Computed values

formula & space group & theory & magnetic moment per atom [μB/atom] \\
\hline
tetragonal Ta$_4$WC$_5$ & I4/m & DFT (r2SCAN) & 0.00 \\
tetragonal Fe$_5$Zn$_3$Sb & I4/m & DFT (r2SCAN) & 1.49 \\